DFT results

Within DD-PBE0 on HSE06 geometries, interstitial Al in alpha-Al2O3 in R-3c (charge 0, spin 1/2, about C3 symmetry) (remark: the state is in doubt) is found to have a net unpaired spin on all aluminum atoms combined of 0.65 electrons and a net unpaired spin on all oxygen atoms combined of 0.35 electrons.